First-principles data

compound	space group	method	crystal density [g/cm³]	E_compound − E_competing phases [meV per atom]
TlBiF4	P21/m	rev-vdW-DF2	7.32	32